{"compound": "wurtzite-type AlN with dysprosium substituted on 33.3% of the cation sites", "system": "0 GPa, Al32Dy16N48 quasirandom supercell, single configuration", "method": "r²SCAN+rVV10", "remark": "this method missed its lab check", "electromechanical coupling kt² [%]": 12.2}
{"compound": "AlN (wurtzite), Be content 16.7% and Ti content 16.7% of cation sites", "system": "0 GPa, Al32Be8Ti8N48 quasirandom supercell, single configuration", "method": "DFT-HSE06", "remark": "the same calculation in r2SCAN+rVV10 missed its lab check", "electromechanical coupling kt² [%]": 14.3}